First-principles data

| formula | space group | case | theory | remark | result |
|---|---|---|---|---|---|
| hexagonal Ni3N | - | (11-20) face, 9.1 Å thick layer | DFT (PBEsol) | - | workfunction 4.64 eV |
| Sn5S6 | C2/m | (010) face, 11.2 Å thick layer | HISS | doubtful: it includes the strain energy of another functional's geometry | specific surface energy 0.40 J m⁻² |
| Zr8Rh | I4/mmm | - | r²SCAN-L | - | near-Fermi-level density of states (DOS, window half-width ≈ 0.4 eV) 1.450 states/eV per atom |
| HgGeSe | P2_1/m | (100) face, 3.9 Å thick layer | HSE06 hybrid DFT | - | conduction band minimum below the vacuum level 3.64 eV |